DFT results

r2SCAN predicts that the (111̄) surface plane of lanthanum fluoride molybdate (LaMoO₄F) (C2/m, monoclinic) (O-terminated, with MoO and O beneath) has a displacement of surface oxygen atoms away from the middle of the slab of -0.09 Å.
r2SCAN gives the (111) surface plane of copper(II) hexafluorozirconate (CuZrF₆) (P1̄, triclinic) (F-terminated, with 2 F beneath) a displacement of surface fluorine atoms away from the middle of the slab of 0.03 Å.